DFT results

Within scalar-relativistic r2SCAN, an isolated system of one neutral manganese atom and one neutral hafnium atom (classical trajectories on the repulsive branch of the lowest potential curve found, at the stated c.m. energy) (remark: not checked against measurements) is found to have a transport cross section at 100 eV of 3.78 Å², a transport cross section at 300 eV of 2.52 Å², a transport cross section at 1000 eV of 1.49 Å² and a transport cross section at 3000 eV of 0.822 Å².
Within rev-vdW-DF2, Si vacancy in freestanding monolayer WSi2N4 (remark: a further charge may be stable) is found to have a stable defect charge q (EF = midgap) of -2 e.
Within HSE06 + Boltzmann transport with a constant mean free path, Ni4HfP2 in P4_2/mnm (structure optimized with r2SCAN) (remark: the same calculation in r2SCAN missed its lab check) is found to have a low-field ordinary Hall constant at 295 K for a field applied along the a direction (positive if hole-like) of 0.756 ×10⁻¹⁰ m³/C, a weak-field ordinary Hall constant at 295 K for a c-axis field (positive if hole-like) of 2.21 ×10⁻¹⁰ m³/C and an ordinary ⟨RH⟩ (295 K, B → 0, orientation average) of 1.24 ×10⁻¹⁰ m³/C.
[Ru(C5H7O2)(H2O)4]²⁺(aq) (octahedral, doublet, ligand bound by 2 carbonyl O; ligand, in any protonation state: acetylacetonate) was studied in B3LYP-D4/C-PCM with no outer waters, where its bond length from Ru to the ligand's carbonyl O equals 1.971 Å, its r_min(Ru–O_water) equals 2.059 angstrom and its longest Ru–O(H2O) bond equals 2.103 angstrom.
Within rev-vdW-DF2, the reaction Ti(NH3)I2* → TiI2* + NH3* on N/Ti-terminated TiN(100) (remark: this method missed its lab check) is found to have a barrier height from the adsorbed reactant to the transition state of 0.16 eV.
Sc solute atom at an In lattice site near the I2 SF on (0001) of indium mononitride in P6_3mc (net charge 0 e) was studied in r²SCAN (remark: not checked against measurements), where its segregation energy at the site closest to the fault plane (negative = bound) equals 0.050 eV, its segregation energy at the lowest-energy site near the fault (negative = bound) equals 0.005 eV and its Δγ per 1% of sites (dilute random solution estimate) equals 1.4 mJ/m².
Within PBE0-D3(BJ)//ωB97X-D3(BJ), the vapor-phase ligand metathesis of SiBr4 with AlH3 giving SiHBr3 and AlH2Br (remark: not checked against measurements) is found to have a ΔHTS (298 K, singlet, step 2 of 2, vs. separated reactants) of -10.9 kJ mol⁻¹.
Ce replacing Mg in rock-salt magnesium monoxide (N_defect = 1e20 cm^-3, charge state +2, free-carrier scattering omitted) was studied in HSE06 (partly with r2SCAN force constants) + T-matrix and Boltzmann transport (remark: the same calculation in r2SCAN missed its lab check on dopants that give free carriers), where its LTC at 300 K with the defect modelled solely by its mass difference ΔM equals 43.6 W/(m K).
Within LAK on r2SCAN geometries, a Ga atom (neighbours O at 1.81, 1.84, 1.85 and 1.90 Å; nearest metal Zn at 3.05 Å; 3.14 Å from the defect) at interstitial H (charge 0; as H on metal; nearest metals Zn at 1.7 Å, In at 2.2 Å, Ga at 2.7 Å, Ga at 3.1 Å and Ga at 3.2 Å) in amorphous InGaZnO4 (remark: a learned potential made the glass; the structure isn't a minimum in HSE06; this form is never the stable one in HSE06) is found to have a local s spin magnetization inside the PAW sphere of -0.002 electrons, a p component of the local spin magnetization in the PAW sphere of -0.003 electrons and an atomic d spin population ρd within the PAW radius of 0.002 electrons.
Within B3LYP-D4/C-PCM, the intermediate in the aqueous cleavage of the Si-Si bond of SiH2(SiH3)-SiH3 (a cluster model of silicon) by NH3 (3 further explicit waters, etchant at 1 mol/L, direct path with no adduct; at this point: with the bond broken and a new group on the center) is found to have a distance between the central Si and the leaving Si of 3.987 angstrom, a Si-N bond length (entering group) of 1.837 angstrom and a ∠(new ligand–central atom–leaving group) of 93 °.
Within HSE, N replacing O in amorphous Al2O3 between molybdenum (110) electrodes (in a-Al2O3, 9.0 Å from the outermost atomic plane of the electrode at interface 1, coordinated by 3 Al, 8.9×10¹³ cm⁻²) (remark: one site in one model; the defect moves or rebonds away from this site) is found to have a number of electrons transferred from the defect to the electrode (Bader) of -0.21, a d(N–Al), shortest bond of the N atom of 1.84 angstrom and a QTAIM atomic charge of N of -2.38 e.
Within r2SCAN+rVV10, Zn/Hf co-substituted wurtzite AlN with cation-site fractions of 16.7% Zn and 16.7% Hf ((0001) film, biaxial strain ε = +3%, one quasi-random cation arrangement in an Al32Zn8Hf8N48 cell) is found to have a unit-cell volume per cation site of 23.24 Å3, a ratio of lattice constants c/a of 1.480, an average internal parameter u of 0.4009 and a σ∥ (mean in-plane stress, tensile positive) of 9.3 GPa.
Within RPBE//rev-vdW-DF2, the surface reaction Ni(CO)4_ads → Ni(CO)3_ads + CO_ads at the Ni/Si-terminated (111) surface of NiSi is found to have a TS energy vs. gas-phase reactant of 0.71 eV.
gaseous ZnEt(OtBu) (name: (tert-butoxo)(ethyl)zinc) was studied in binary-encounter-Bethe (BEB) theory on Hartree-Fock orbitals with an ωB97M-V threshold (remark: not checked against measurements), where its total ionization cross section at an incident electron energy of 10 eV equals 0.146 Å², its total ionization cross section at an incident electron energy of 12 eV equals 0.609 Å², its total ionization cross section at an incident electron energy of 15 eV equals 2.10 Å², its total ionization cross section at an incident electron energy of 20 eV equals 6.32 Å², its total ionization cross section at an incident electron energy of 30 eV equals 12.8 Å² and its total ionization cross section at an incident electron energy of 50 eV equals 18.5 Å².
a vacuum-separated Hf0.5Zr0.5O2 (011) slab containing 8 cation planes and constructed from the non-centrosymmetric orthorhombic structure (space group Pca2_1) (c is the polar axis, cation planes alternate between Hf and Zr, equilibrium in-plane lattice, areas of the original cut, nothing adsorbed, face names follow the as-cut polarization) was studied in r2SCAN+rVV10 (remark: this method missed its lab check; the film left that phase as it relaxed, and what it became depends on the search), where its Δd_1,2/d_bulk (cation layers counted from the positive-polarization face) equals -38.5 %, its Δd_2,3/d_bulk (cation layers counted from the positive-polarization face) equals 45.1 %, its Δd_3,4/d_bulk (cation layers counted from the positive-polarization face) equals -31.5 %, its Δd_4,5/d_bulk (cation layers counted from the positive-polarization face) equals 41.2 %, its Δd_5,6/d_bulk (cation layers counted from the positive-polarization face) equals -31.5 % and its Δd_6,7/d_bulk (cation layers counted from the positive-polarization face) equals 45.1 %.
Within r2SCAN+rVV10 with PBEsol's Born charges and ε∞, Hf-alloyed BaTiO3 perovskite with 5 Hf on the Ti sublattice per 8 formula units (one quasi-random cell, stress-free, space group Amm2, pseudocubic axes a ≤ b ≤ c, single domain at 0 K and fixed strain) (remark: not checked against measurements; the cell is polar, so this may be a frozen ferroelectric's response) is found to have a large-signal εr (E ∥ a, ±1 MV/cm) of 58.0, an induced polarization along the a axis at E = 1 MV/cm of 5.05 μC/cm² and an ESD at 1 MV/cm along a of 2.48 J/cm³.